Within PET-MAD-S 1.6 (machine-learned potential), the (001) surface plane of monoclinic BaTiS₄ (space group #15) (8.3 Å thick film) is found to have a surface energy γ of 0.32 J/m^2. A neutral Sn interstitial in triclinic BaVSnF₆ (space group #1) (27 atoms per supercell, pure elements as reference) was studied in r2SCAN (remark: doubtful: it includes the strain energy of another functional's geometry), where its ΔE_f equals 3.91 eV. The (112̄0) surface plane of rhombohedral YScSe₂ (space group #160) (3.8 Å thick film) was studied in PET-OMat-S (machine-learned potential), where its surface energy γ equals 0.72 J/m^2. tetragonal Co₃Si (space group #140) was studied in PBEsol, where its volume per atom equals 10.3 Å^3/atom. The (101̄0) surface plane of hexagonal CaAg₂In (space group #194) (12.3 Å thick film) was studied in SevenNet-l3i5 (machine-learned potential), where its surface energy γ equals 0.71 J/m^2. A free-standing 2D crystal of trigonal BiSeBr (space group #156) (1 layer thick) was studied in LDA (remark: doubtful), where its electron affinity (EA) equals 4.80 eV. Within HSE06, the (101̄0) surface plane of trigonal BaY₂S₃ (space group #164) (3.4 Å thick film) is found to have a N(E) within ~0.2 eV of E_F of 0.662 states/eV per atom. The (112̄0) surface plane of trigonal HgZn₂S₂Se (space group #156) (4.0 Å thick film) was studied in HSE06, where its electron affinity (EA) equals 3.50 eV. Within PBEsol, orthorhombic Rb₂ZrSb₂ (space group #72) is found to have a volume per atom of 42.2 Å^3/atom. Au on the Si site in zircon-type HfSiO₄ (substitution level 1/6) was studied in PBEsol, where its total spin magnetic moment of the cell equals 1 μ_B and its maximum local spin moment equals 0.272 μ_B. hexagonal Be₂Hf (space group #191) was studied in LDA, where its N(E) within ~0.4 eV of E_F equals 0.578 states/eV per atom. tetragonal Hf₂TiNbN₄ (space group #119) was studied in r2SCAN, where its cell parameter a equals 4.442 Å and its cell length c equals 8.860 Å. The (110) surface plane of tetragonal Y₄PtIn₃ (space group #123) (12.5 Å thick film) was studied in r2SCAN, where its N(E) within ~0.2 eV of E_F equals 0.633 states/eV per atom. Within HISS, the (10-10) surface of Zr3RhNi2Ga3 (space group P-62m) (17.9 Å film) is found to have a N(E) within ~0.2 eV of E_F of 0.399 states/eV per atom. Zn on the Ga site in tetragonal Cu₂InGaSe₄ (space group #121) (substitution level 1/4) was studied in PET-OMat-S (machine-learned potential), where its substitution energy E_sub equals 0.02 eV. Within PBEsol, S on the O site (3-fold site) in rhombohedral Gd₇O₁₂ (space group #148) (substitution level 1/24) is found to have an average bond length at the dopant site (3 nearest neighbors) of 1.555 Å and an atomic volume change ΔΩ/Ω_0 of 5.958 %. A sheet of MgS2C2O6F6 (space group R-3) (1 layer) was studied in rVV10 (remark: doubtful), where its hole effective mass (harmonic mean over directions) equals 5.438 m0. Within PBEsol, the (0001) surface plane of rhombohedral NbCo₃ (space group #166) (20.5 Å thick film) is found to have a magnetic moment per atom of 0.24 Bohr magnetons per atom. Within rev-vdW-DF2, a neutral vacant In site (site 4 of 5) in tetragonal Ba₂AgIn₇ (space group #115) (30 atoms per supercell, pure elements as reference) (remark: doubtful: it includes the strain energy of another functional's geometry) is found to have a ΔE_f of 0.41 eV. Within SOGGA11, tetragonal Sc₂Rh₅ZnB₂ (space group #127) is found to have a N(E) within ~0.4 eV of E_F of 0.367 states/eV per atom. Fe2Ni5 (space group R-3m) was studied in PBEsol+DMFT, where its theoretical bandgap energy equals 0.00 eV. Br on the O site (site 1 of 3) in tetragonal Ba₂YFe₃O₈ (space group #123) (x_Br = 6.25%) was studied in HSE06 (remark: not the ground state), where its total spin magnetic moment of the cell equals 29 μ_B and its maximum local spin moment equals 3.982 μ_B. Within r2SCAN, the (010) surface of NbFeP (space group Pnma) (7.1 Å film) is found to have a theoretical bandgap energy of 0.00 eV. Within PBEsol+DMFT, HfNi7As2 (space group I4/mmm) is found to have a maximum long-time d-shell magnetic moment in the paramagnetic phase of 0.115 μ_B, a largest unscreened (instantaneous) d-shell local moment of 1.011 μ_B and a ratio of the quasiparticle effective mass to the band mass of 1.337.